Simulation summary

When the reaction H2O* → OH* + H* on Mo(110) precovered with 12.5 CO per nm² (1.12 nm² cell) is calculated with optB88-vdW//rev-vdW-DF2 (remark: the same calculation in rev-vdW-DF2 missed its lab check on clean surfaces' barriers; any barrier to entering the layer is left out), the saddle-point energy with respect to the gaseous reactant is 0.40 eV.
When the conversion of adsorbed HCHO to adsorbed CH2 plus adsorbed oxygen on Ru(0001) covered beforehand by 1.3 DMBD per nm² (1.59 nm² cell, dmbd: 2,3-dimethylbutadiene) is calculated with RPBE//rev-vdW-DF2 (remark: any barrier to entering the layer is left out), the saddle-point energy with respect to the gaseous reactant is 0.31 eV.